Computed values

LDA run on CaLa₄Te₅ (I4/m, No. 87), P substituting for Te (next to 1 Ca and 5 La), substituted fraction x = 1/15 finished: D(E) averaged from about 0.4 eV below to about 0.4 eV above EF = 0.486 states/eV per atom
r2SCAN run on ordered CaCd₀.₂₅Hg₀.₇₅Ge (I4̄2m, No. 121) finished: D(E) averaged from about 0.4 eV below to about 0.4 eV above EF = 0.255 states/eV per atom, ΔH_mix relative to CaHgGe (P4/nmm) and CaCdGe (P4/nmm) = -1.000 meV/atom
HSE06 run on HfAu2Al (Fm-3m), Pt substituting for Au, 1 in 16 (remark: doubtful) finished: D(E) averaged from about 0.4 eV below to about 0.4 eV above EF = 0.207 states/eV per atom
optB88-vdW run on TiTaNb₂N₄ (P4mm, No. 99), neutral Nb on the Ti site, simulation box of 32 atoms finished: D(E) averaged from about 0.4 eV below to about 0.4 eV above EF = 0.446 states/eV per atom
optB88-vdW run on Cs2TaBr2Cl2I2 (Fmmm) (remark: doubtful: a missing or small moment may come from starting with too little spin, or none) finished: D(E) averaged from about 0.4 eV below to about 0.4 eV above EF = 0.771 states/eV per atom
r2SCAN+D3(BJ) run on ordered NbWS₂.₅Te₁.₅ (P3m1, No. 156), vanadium substituting for Nb (site 2 of 2), substituted fraction x = 1/6 finished: D(E) averaged from about 0.4 eV below to about 0.4 eV above EF = 0.269 states/eV per atom, highest spin moment of any atom = 1.439 Bohr magnetons
r2SCAN run on Nb₅WC₂N₄ (P3m1, No. 156), P substituting for N (site 4 of 4), substituted fraction x = 1/16 finished: D(E) averaged from about 0.4 eV below to about 0.4 eV above EF = 0.294 states/eV per atom
optB86b-vdW run on fluorite-type CoSi₂ (Fm3̄m, No. 225), In substituting for Co, substituted fraction x = 1/16 finished: D(E) averaged from about 0.4 eV below to about 0.4 eV above EF = 0.319 states/eV per atom
PBEsol run on Fe5Co (P-3m1), Zn substituting for Fe (site 2 of 5), 2.5% Zn (remark: doubtful: the cells may be in different spin or electronic states, so their differences needn't come from the stated change) finished: D(E) averaged from about 0.4 eV below to about 0.4 eV above EF = 1.263 states/eV per atom
PBEsol run on ordered Hf₀.₅Ti₀.₅W₇ (Cmmm, No. 65) finished: D(E) averaged from about 0.4 eV below to about 0.4 eV above EF = 0.465 states/eV per atom
HSE06 run on Zr5Te4 (I4/m), Ca substituting for Zr (12-fold site), 1 in 15 finished: D(E) averaged from about 0.4 eV below to about 0.4 eV above EF = 0.545 states/eV per atom
HSE06 run on Hf₂PdAg₃ (P4mm, No. 99), neutral Ag vacancy (next to 4 Ag, 5 Hf and 1 Pd), simulation box of 24 atoms finished: D(E) averaged from about 0.4 eV below to about 0.4 eV above EF = 0.346 states/eV per atom
HSE12s run on VMoPt₁₂Pd₂ (I4/mmm, No. 139) finished: D(E) averaged from about 0.4 eV below to about 0.4 eV above EF = 0.729 states/eV per atom, ΔH_mix relative to VPt₆Pd (P4/mmm) and MoPt₆Pd (P4/mmm) = 0.777 meV/atom
r2SCAN+SOC run on MgPtP (Pmc21), C substituting for P (site 1 of 2), 1 in 8 finished: D(E) averaged from about 0.4 eV below to about 0.4 eV above EF = 0.201 states/eV per atom
r2SCAN run on ordered Hf₁.₅Zr₀.₅Rh (P4mm, No. 99), Ta substituting for Hf (next to 5 Hf, 4 Rh and 4 Zr), substituted fraction x = 1/12 finished: D(E) averaged from about 0.4 eV below to about 0.4 eV above EF = 0.681 states/eV per atom
LDA run on Zr₃NiO (Cmcm, No. 63) finished: D(E) averaged from about 0.4 eV below to about 0.4 eV above EF = 0.714 states/eV per atom
PBEsol run on Ti4WAl2C3 (R3m), neutral W-on-Al antisite (next to 6 Al and 6 Ti), 40-atom cell finished: D(E) averaged from about 0.4 eV below to about 0.4 eV above EF = 0.438 states/eV per atom
BEEF-vdW run on Sr2CoAuN (P4/mmm) finished: D(E) averaged from about 0.4 eV below to about 0.4 eV above EF = 0.458 states/eV per atom
PBEsol run on hcp Co (P6₃/mmc, No. 194), substitutional As atom, substituted fraction x = 1/36 finished: D(E) averaged from about 0.4 eV below to about 0.4 eV above EF = 0.991 states/eV per atom, spin polarization P close to the Fermi level = -42.84 %, highest spin moment of any atom = 1.673 Bohr magnetons
PBEsol run on ordered BaRuAs₀.₅P₀.₅ (Imma, No. 74) finished: D(E) averaged from about 0.4 eV below to about 0.4 eV above EF = 0.670 states/eV per atom, GH = 20.76 GPa, E_Hill = 51.72 GPa, maximum zone-centre vibrational frequency of the computational cell = 378.0 1/cm, ΔH_mix relative to BaRuP (P4/nmm) and BaRuAs (P4/nmm) = 1.839 meV/atom, Voigt-Reuss-Hill Poisson ratio ν_VRH = 0.245
PBEsol run on Rh₄Cu₅ (I4/mmm, No. 139), Al substituting for Cu (next to 4 Cu and 8 Rh), substituted fraction x = 1/15 finished: D(E) averaged from about 0.4 eV below to about 0.4 eV above EF = 1.069 states/eV per atom
PBEsol run on AuCu2In (I-4m2), neutral In-on-Au antisite, 36-atom cell finished: D(E) averaged from about 0.4 eV below to about 0.4 eV above EF = 0.259 states/eV per atom
rVV10 run on Cu₇BiO₁₂ (Im3̄, No. 204), neutral Cu vacancy (4-fold site), simulation box of 40 atoms finished: D(E) averaged from about 0.4 eV below to about 0.4 eV above EF = 0.581 states/eV per atom
rMS-RPBEl run on Sr2Mg5Si3 (Cmm2) finished: D(E) averaged from about 0.4 eV below to about 0.4 eV above EF = 0.253 states/eV per atom